Simulation summary

compound; symmetry; system; theory; remark; result
CoB; Pnma, orthorhombic; -0.8% biaxial strain in the (001) plane; MACE-MPA-0 (machine-learned potential); -; "total energy per atom referenced to zero strain 1.496 meV per atom; average in-plane stress (tensile positive) -3.888 GPa"
cubic Na3Sb; -; +1% uniaxial strain along [001]; TPSS; -; "total energy per atom referenced to zero strain 0.035 meV per atom; tension-positive uniaxial stress 0.106 GPa"
LiCuGa2Se2S2; C2; +2.4% biaxial strain in the (010) plane, other dimensions held; PBEsol; -; "total energy per atom referenced to zero strain 8.831 meV per atom; average in-plane stress (tensile positive) 2.742 GPa"
WMo2Cr; F-43m, cubic; -2.25% biaxial strain in the (001) plane; HSE06; -; "total energy per atom referenced to zero strain 27.64 meV per atom; average in-plane stress (tensile positive) -14.52 GPa"
Ba2MnTeO6; Fm-3m, cubic; +0.75% biaxial strain in the (001) plane; MACE-MPA-0 (machine-learned potential); not the ground state; "total energy per atom referenced to zero strain 0.875 meV per atom; average in-plane stress (tensile positive) 1.251 GPa"
GaAl2BP4; P3m1, trigonal; +1.5% biaxial strain in the (0001) plane; optPBE-vdW; -; "total energy per atom referenced to zero strain 4.975 meV per atom; average in-plane stress (tensile positive) 2.785 GPa"
AgAl4; R-3m, rhombohedral; +1% uniaxial strain along [11-20]; EAM (force field); -; "total energy per atom referenced to zero strain 0.382 meV per atom; tension-positive uniaxial stress 0.707 GPa"
cubic AlAs; -; +3% shear strain between [001] and [110]; LDA; -; "total energy per atom referenced to zero strain 3.403 meV per atom; shear stress τ 1.607 GPa"
β-SrCN2; -; +1.8% shear strain between [11-20] and [0001]; PBEsol; -; "total energy per atom referenced to zero strain 0.095 meV per atom; shear stress τ 0.101 GPa"
B4P2AsSb; P-4m2; -4.5% uniaxial strain along [001]; TM; -; "total energy per atom referenced to zero strain 20.90 meV per atom; tension-positive uniaxial stress -10.68 GPa"
Mg2SiO4; P-3m1, trigonal; +3% biaxial strain in the (0001) plane; r2SCAN+D3(BJ)-ATM; -; "total energy per atom referenced to zero strain 13.51 meV per atom; average in-plane stress (tensile positive) 6.590 GPa"
BaB2GeO6; R-3, rhombohedral; -0.75% uniaxial strain along [0001]; r2SCAN+D3(BJ); -; "total energy per atom referenced to zero strain 0.133 meV per atom; tension-positive uniaxial stress -0.509 GPa"
Be2CdZn3Te6; P3m1; +1.5% shear strain between [1-100] and [11-20]; r2SCAN; -; "total energy per atom referenced to zero strain 0.523 meV per atom; shear stress τ 0.404 GPa"
D022 Pd3In; -; -1% biaxial strain in the (110) plane; PET-OMAD-S (machine-learned potential); -; "total energy per atom referenced to zero strain 2.012 meV per atom; average in-plane stress (tensile positive) -2.012 GPa"
Li2TeIBr5; Cm, monoclinic; +2% uniaxial strain along [100], other dimensions held; r2SCAN+D3(BJ); -; "total energy per atom referenced to zero strain 1.358 meV per atom; tension-positive uniaxial stress 0.727 GPa"
BeTe; F-43m, cubic; -2.25% uniaxial strain along [110], other dimensions held; PBEsol+D3(BJ)+SOC; -; "total energy per atom referenced to zero strain 4.538 meV per atom; tension-positive uniaxial stress -3.061 GPa"
Mn4Al3Si; P4/mmm, tetragonal; +1.5% biaxial strain in the (001) plane; MACE-MPA-0 (machine-learned potential); -; "total energy per atom referenced to zero strain 1.110 meV per atom; average in-plane stress (tensile positive) 0.766 GPa"
Ag2HgSnS2Se2; Fmm2, orthorhombic; +2.4% biaxial strain in the (001) plane, other dimensions held; PET-OMAD-S (machine-learned potential); -; "total energy per atom referenced to zero strain 9.735 meV per atom; average in-plane stress (tensile positive) 2.400 GPa"
ordered Ge0.1Sn0.9; R3m, rhombohedral; +3% biaxial strain in the (0001) plane; SevenNet-l3i5 (machine-learned potential); -; "total energy per atom referenced to zero strain 6.636 meV per atom; average in-plane stress (tensile positive) 1.010 GPa"
MgTe; R-3m; +2% uniaxial strain along [11-20]; vdW-DF; -; "total energy per atom referenced to zero strain 1.438 meV per atom; tension-positive uniaxial stress 0.653 GPa"
ordered In0.25Ga0.75As; Pmm2, orthorhombic; +1% biaxial strain in the (010) plane; r2SCAN; -; "total energy per atom referenced to zero strain 2.166 meV per atom; average in-plane stress (tensile positive) 1.421 GPa"
ordered Sc0.25Ga0.25Al0.5N; Cm, monoclinic; -3% uniaxial strain along [001], other dimensions held; r2SCAN; -; "total energy per atom referenced to zero strain 10.51 meV per atom; tension-positive uniaxial stress -9.425 GPa"
Sr2CAs2ClBr; Cm, monoclinic; -1.5% uniaxial strain along [010], other dimensions held; PBEsol; -; "total energy per atom referenced to zero strain 0.734 meV per atom; tension-positive uniaxial stress -0.558 GPa"
zinc-blende CdSe; F-43m, cubic; +2.4% biaxial strain in the (110) plane, other dimensions held; r2SCAN; -; "total energy per atom referenced to zero strain 10.52 meV per atom; average in-plane stress (tensile positive) 2.546 GPa"